Simulation summary

* Mg3Nb2O8 (I41/a): r2SCAN meta-GGA crystallographic density Dx 4.37 g/cc, decomposition energy ΔEd (compound minus competing phases) 65 meV/atom, E_coh per atom 6.07 eV/atom
* Er6Ni2Sn (Immm), (011) slab, spin-paired calculation: r2SCAN meta-GGA WF 3.30 eV
* ScMn6Si6 (P6/mmm), (11-20) slab: r2SCAN meta-GGA γ_surf 1.93 J m-2
* La2NiSb (Pnma), (001) slab: r2SCAN meta-GGA WF 2.77 eV
* ZrMo7 (P4/mmm): r2SCAN meta-GGA net magnetization 0.00 μ_B/atom
* beryllium diphosphide (C2/c): Boltzmann equation in r2SCAN relative coherence contribution to the lattice thermal conductivity at 300 K (BTE, r2SCAN) 0.34 %, ratio of κL in the most conductive direction to that in the least conductive at 300 K (Boltzmann transport, r²SCAN) 1.19, lattice thermal conductivity along the least conductive direction at 300 K (BTE, r2SCAN) 76.51 W/(m·K), mean phonon Γ/ω at 300 K (r2SCAN BTE) 0.22 %, average κL at 300 K (BTE, r2SCAN) 85.54 W/(m·K)
* Ta3S4 (P63/m): r2SCAN+rVV10 crystallographic density Dx 8.41 g/cc, decomposition energy ΔEd (compound minus competing phases) 31 meV/atom, E_coh per atom 6.49 eV/atom, N(EF) 0.423 per eV per atom
* K3Cd2SbO6 (C2/m), (010) slab: r2SCAN meta-GGA γ_surf 0.64 J m-2
* Sc8C2N3 (C2/m), (100) slab: r2SCAN meta-GGA γ_surf 0.93 J m-2
* BaSr2O3 (P-3m1): HSE06 hybrid DFT mean atomic volume 18.4 Å³/atom
* MgZrN2 (R-3m): r2SCAN meta-GGA net magnetization 0.00 μ_B/atom
* Sc2N (R-3m): r2SCAN meta-GGA width of the photon-energy range with indefinite permittivity 0.00 eV, chroma 20, lightness in CIE L*a*b* colour space 70, CIELAB red–green component 2, CIELAB b* 20, lowest plasma energy Ep over electric-field directions 2.03 eV
* Y3HfN4 (Cmmm): Meep, on r2SCAN dense L/S contrast of the mask 99.9 %, mask's best-focus shift between two pitches 13.3 nm
* BaBi3Fe3TiO12 (R3): r2SCAN+U mean free path at which the normalized cumulative κph reaches 0.5 at 300 K in r²SCAN+U BTE calculations 27.9 nm, 4-phonon to total scattering rate ratio τ_4ph⁻¹/τ_tot⁻¹ for heat-carrying modes (phonon BTE, r2SCAN+U, 300 K) 24.7 %
* CdSb2 (I4122): G₀W₀@r2SCAN (with r2SCAN's spin-orbit coupling added) calculated min. direct gap (G0W0, incl. SOC) 0.56 eV, calculated difference between the direct and fundamental band gaps (G0W0+SOC) 0.24 eV
* Cu2Ni3Se8 (C2/m): DFT (PBEsol) mean atomic volume 17.8 Å³/atom
* gamma-TeO2 (P212121): r2SCAN meta-GGA crystallographic density Dx 5.58 g/cc, decomposition energy ΔEd (compound minus competing phases) -64 meV/atom, E_coh per atom 3.71 eV/atom; vs measured: TeO2 (P41212): cohesive energy = 3.57 eV per atom (heats of formation); TeO2 (tetragonal 422, P41212): density = 5990 kg/m³, or 5.99 g/cm³
* AcGe2 (I41/amd): Ziman's formula (on r2SCAN's electron-phonon coupling, with PBEsol's spin-orbit correction) temperature coefficient of the phonon-limited resistivity at 300 K (r2SCAN, with any spin-orbit correction) 0.346 % per K
* Zn2GeSiN4 (P21): AMSET without the carriers' screening of phonons (r2SCAN's bands fitted to HSE06's, with spin-orbit coupling) ratio of POP to total scattering rate for electrons in the pristine crystal at T = 600 K 95 %, ratio of the maximum n-type power factor along the best axis to the worst-axis power factor at the same carrier concentration (AMSET, 600 K) 1.0, AMSET-calculated best-axis power factor (PF) at 600 K, maximized over electron concentration 3.5 μW/(cm K²), electrical conductivity σ calculated with AMSET for 10¹⁹ cm⁻³ electron doping at 600 K 79 S/cm, electron mobility at n = 10¹⁹ cm⁻³ and 600 K (AMSET) 49 cm²/(V s)
* langasite-type BNGS: DD-RSH-CAM with spin-orbit coupling calculated minimum direct energy gap less the fundamental gap with the dielectric-dependent range-separated hybrid DD-RSH-CAM 0.12 eV
* SmNbB4 (P6/mmm), (10-12) slab: r2SCAN meta-GGA WF 3.49 eV
* Ti3In2 (P4/m): r2SCAN meta-GGA net magnetization 0.00 μ_B/atom
* CuCrSnS4 (P4122), (100) surface: r2SCAN meta-GGA γ_surf 0.72 J m-2
* ZrOTe (P4/nmm): r2SCAN+D3 net magnetization 0.00 μ_B/atom